{"compound": "bare (111) face of copper", "system": "reaction Ru(EtCp)2 → Ru(EtCp)* + EtCp* (Ru(EtCp)2 = bis(ethylcyclopentadienyl)ruthenium) at a full inhibitor layer of 1,3-diisopropylimidazol-2-ylidene (bound by IiPr → IiPr*; 1.3 per nm²), 1.48 nm² cell", "method": "rev-vdW-DF2//r²SCAN+rVV10", "remark": "not checked against measurements", "ΔETS (vs. separated reactants) [eV]": 2.48, "energy barrier with respect to the adsorbed state [eV]": 3.16, "ΔE, separated reactants → adsorbed products [eV]": 2.00}